Within r²SCAN+U, tetragonal Sr2CoHfO6 (P4/mmm, no. 123) is found to have a width of hyperbolic range of 0.17 eV and a mean interband ε2 from 800 to 2500 nm of 2.3. monoclinic Nd4Cu2O7 (C2/m, no. 12) was studied in r2SCAN meta-GGA, where its mean Bader basin volume (Nd) equals 16.5 Å³, its mean Bader basin volume (Cu) equals 16.0 Å³ and its mean Bader basin volume (O) equals 13.5 Å³. Ra2Cu2PuS5 (C2/m) was studied in r²SCAN+rVV10, where its site moments (Cu) equals -0.09 μB and its site moments (Pu) equals 4.17 μB. orthorhombic BaBi2Se4 (Cmcm, no. 63) was studied in r²SCAN+rVV10, where its electron mass (along a) equals 0.13 m_e, its electron mass (along b) equals 0.28 m_e and its electron mass (along c) equals 0.70 m_e. Within r2SCAN meta-GGA, Cu2IrGa (P4/mmm) is found to have a wavelength (dip in reflectance) of 460 nm and a reflectance (dip in reflectance) of 46 %. La3GdCu2O8 (P4mm) was studied in r²SCAN+U, where its mean Bader basin volume (La) equals 17.7 Å³, its mean Bader basin volume (Gd) equals 14.3 Å³, its mean Bader basin volume (Cu) equals 12.2 Å³ and its mean Bader basin volume (O) equals 13.0 Å³. Within r²SCAN+U, monoclinic AgTi(SO4)2 (C2/m, no. 12) is found to have a bulk over shear modulus of 2.21, a longitudinal sound speed of 4.38 km/s, a transverse sound speed of 2.33 km/s, a mean sound speed of 2.60 km/s, a Debye temperature of 328 K and a minimum lattice thermal conductivity of 0.90 W/(m K). Within r2SCAN meta-GGA, monoclinic Ta3NbW (C2/m, no. 12) is found to have a resistivity times mean free path along worst axis of 6.84 ×10⁻¹⁶ Ω m². Ni2RhCuN (P4/mmm) was studied in r2SCAN meta-GGA, where its magnetisation equals 0.076 T and its spin polarisation at Fermi level equals -1 %. SnBiSb2 (P4/mmm) was studied in r²SCAN+rVV10, where its states at the Fermi level per eV per atom of its element (Sn 5s) equals 0.18, its states at the Fermi level per eV per atom of its element (Sn 5p) equals 0.30, its states at the Fermi level per eV per atom of its element (Bi 6s) equals 0.048, its states at the Fermi level per eV per atom of its element (Bi 6p) equals 0.39, its states at the Fermi level per eV per atom of its element (Sb 5s) equals 0.040 and its states at the Fermi level per eV per atom of its element (Sb 5p) equals 0.51. Within r2SCAN meta-GGA, Er2MnC4 (P-1) is found to have a field gradient Vzz (Mn) of 8.43 ×10²¹ V/m², a field gradient's asymmetry (Mn) of 0.34, a quadrupole coupling size (Mn) of 67.3 MHz and a highest NQR line (Mn) of 19.7 MHz. rhombohedral K2Pd2Tl (R-3m, no. 166) was studied in r²SCAN+rVV10, where its states at the Fermi level per eV per atom of its element (Pd 4d) equals 0.21, its states at the Fermi level per eV per atom of its element (Tl 6s) equals 0.12 and its states at the Fermi level per eV per atom of its element (Tl 6p) equals 0.63. Ta8Nb21 (I4/m) was studied in r2SCAN meta-GGA, where its electrons per atom (filled shells, Ta 5d) equals 3.9, its band centre from the Fermi level (filled shells, Ta 5d) equals -1.69 eV, its electrons per atom (filled shells, Nb 4d) equals 4.3 and its band centre from the Fermi level (filled shells, Nb 4d) equals -1.65 eV. Within HSE06 hybrid DFT, tetragonal Nb2FeNiSn2 (I-42d, no. 122) is found to have a calculated least direct gap of 1.21 eV, a calculated band gap with spin-orbit coupling of 0.62 eV and a calculated least direct gap with spin-orbit coupling of 1.20 eV. Within r²SCAN+U shifted to the HSE06 gap, trigonal BaMnTcO6 (P312, no. 149) is found to have a calculated onset above band gap of 0.11 eV, an onset of direct absorption at 10 per μm of 2.92 eV, a direct absorption at 589 nm of 2.0 per μm and an efficiency of an ideal solar cell 0.5 μm thick by direct absorption of 14.5 %. rhombohedral CdClF (R-3m, no. 166) was studied in HSE06 hybrid DFT, where its calculated least direct gap equals 4.59 eV and its calculated band gap with spin-orbit coupling equals 4.54 eV. Within r²SCAN+rVV10, CsTlTeSe3 (Cmcm) is found to have a field gradient Vzz (Cs) of -5.40 ×10²¹ V/m², a field gradient's asymmetry (Cs) of 0.05, a quadrupole coupling size (Cs) of 0.447 MHz, a highest NQR line (Cs) of 0.096 MHz, a field gradient Vzz (Tl) of -21.0 ×10²¹ V/m² and a field gradient's asymmetry (Tl) of 0.36. Sc4Cu2AuZn (R-3m) was studied in r2SCAN meta-GGA, where its elastic constant (C11) equals 164 GPa, its elastic constant (C12) equals 67.6 GPa, its elastic constant (C13) equals 58.3 GPa, its elastic constant (C33) equals 169 GPa, its elastic constant (C44) equals 40.1 GPa and its elastic constant (C14) equals -14.6 GPa. monoclinic Rb4U5O16Cl2 (P2_1/c, no. 14) was studied in r2SCAN meta-GGA, where its r2SCAN gap without the coupling equals 1.67 eV. rhombohedral ordered In0.25Al0.75BO3 (R32, no. 155) was studied in r2SCAN meta-GGA, where its volume equals 9 Å³/atom. Within r2SCAN meta-GGA, orthorhombic Na2SeO4 (Cmcm, no. 63) is found to have an electron density of states mass of 0.55 m_e, an effective density of conduction states at 300 K of 1e+19 per cm³, a distance to the next conduction band of 1.52 eV, a hole mass of 3.7 m_e, a hole density of states mass of 3.8 m_e and an effective density of valence states at 300 K of 1.9e+20 per cm³. Within r2SCAN meta-GGA, hexagonal ErMn6Sn6 (P6/mmm, no. 191) (remark: 4f moments left out) is found to have a log moment slope with log volume of 0.91 and a hydrostatic bulk modulus of 63.7 GPa. Within r²SCAN+rVV10, orthorhombic FrHg2F7 (Cmmm, no. 65) is found to have a formation energy of -1.7 eV/atom. monoclinic Y4SnAsSe2 (P2/m, no. 10) was studied in r²SCAN+rVV10, where its shear modulus equals 47.5 GPa, its Young's modulus equals 117 GPa, its Poisson ratio equals 0.23, its density equals 5.74 g/cm³, its hydrostatic bulk modulus equals 73.7 GPa and its universal anisotropy index equals 0.79.